Simulation summary

Within r2SCAN, BaPdB₂O₅ (C2) is found to have a formation enthalpy of -2.30 eV per atom.

cubic cadmium peroxide (Pa3̄) was studied in HSE06, where its formation enthalpy equals -0.52 eV per atom.

Within r2SCAN, ZrCuSiAs-type LaMnAsO (P4/nmm) is found to have a formation enthalpy of -2.20 eV per atom.

Hg3GeF6 (Cmmm) was studied in rev-vdW-DF2, where its formation enthalpy equals -1.73 eV per atom.

Within HSE06, Ca₃BN₃ (P4/mmm) is found to have a formation enthalpy of -1.08 eV per atom.

Within r2SCAN, CsAgF6 (R-3) is found to have a formation enthalpy of -1.50 eV per atom.

NbOBrF (C2) was studied in r2SCAN+rVV10, where its formation enthalpy equals -2.34 eV per atom.

Within r2SCAN+rVV10, Tb4N2Se3 (C2/m) is found to have a formation enthalpy of -2.15 eV per atom.

Within r2SCAN, BaPbBr3Cl (Pmn21) is found to have a formation enthalpy of -1.91 eV per atom.

Within r2SCAN+rVV10, TlPbBi (P6₃mc) is found to have a formation enthalpy of 0.06 eV per atom.

Within r2SCAN, BaCaNb₂O₆ (Imm2) is found to have a formation enthalpy of -3.04 eV per atom.

TlReO4 (I41/a) was studied in HSE06+D3, where its formation enthalpy equals -1.51 eV per atom.

Ag₂MnHfSe₄ (Pm) was studied in r2SCAN+rVV10, where its formation enthalpy equals -0.79 eV per atom.

YNi₂Ge₂ (I4/mmm) was studied in r2SCAN, where its formation enthalpy equals -0.72 eV per atom.

LaDyOSe₂ (P4/nmm) was studied in r2SCAN, where its formation enthalpy equals -2.76 eV per atom.

Zr₂Pb₂C (P3̄m1) was studied in r2SCAN+rVV10, where its formation enthalpy equals -0.51 eV per atom.

sanmartinite (zinc tungsten oxide) was studied in HSE06, where its formation enthalpy equals -1.96 eV per atom. Experiment gives it a formation enthalpy of -1230.9 kJ/mol (monoclinic, 298 K).

Na₂LiSbS₄ (I4̄2m) was studied in r2SCAN, where its formation enthalpy equals -0.93 eV per atom.

LiCuZn (Imma) was studied in PBEsol, where its formation enthalpy equals -0.13 eV per atom.

Rb₂NaBiCl₆ (Fm3̄m) was studied in r2SCAN+rVV10, where its formation enthalpy equals -1.87 eV per atom.

Na₂CN₂ (sodium carbodiimide) (C2/m) was studied in r2SCAN, where its formation enthalpy equals -0.58 eV per atom.

Li2RhCu (Pmmm) was studied in r2SCAN, where its formation enthalpy equals -0.10 eV per atom.

Within r2SCAN+rVV10, ZnGeCl (P3̄m1) is found to have a formation enthalpy of -0.61 eV per atom.

LiZnSbO₄ (Imma) was studied in r2SCAN, where its formation enthalpy equals -1.76 eV per atom.